DFT results

Task: estimate the PBE0@PBE result for the (110) silica surface (I-4) (18.8-Å-thick slab).
Answer: electron affinity 3.49 eV
Experimentally, SiO2 (amorphous) has an electron affinity of 0.9 eV (300 K, approximate).

Q: What does DFT (LDA) give for a sheet of Ga4Se3S (Cm) (4 layers) (remark: doubtful)?
A: The electron affinity is 4.09 eV.

Task: estimate the HSE06@PBE result for an ultrathin sheet of CdI2-type tin diselenide (thickness of 2 layers).
Answer: electron affinity 5.12 eV
Experiment gives SnSe2 (P-3m1) an electron affinity of 5.18 eV (n-type).

Q: What does DFT-PBE give for a (110)-oriented film of indium arsenide (~9 Å thick)?
A: The electron affinity is 4.00 eV.

Task: estimate the HSE06@PBE result for the (001) calcium iodide surface (Pnnm) (9.1-Å-thick slab).
Answer: electron affinity 2.08 eV

Q: What does DFT-HSE06 give for the (100) surface of HfZrSe4 (I-4m2) (10.5 Å film)?
A: The electron affinity is 5.06 eV.

Task: estimate the DFT (LDA) result for the (11-20) Ba2PCl surface (R-3m) (6.8-Å-thick slab).
Answer: electron affinity 2.74 eV

Task: estimate the DFT-PBEsol result for the (11-20) In2GaSb3 surface (P3m1) (4.5-Å-thick slab).
Answer: electron affinity 3.82 eV